We ran LAK on Pt3Au2 (space group P-3m1) (remark: doubtful: it includes the strain energy of another functional's geometry) and found that its heat of formation is 0.09 eV atom⁻¹.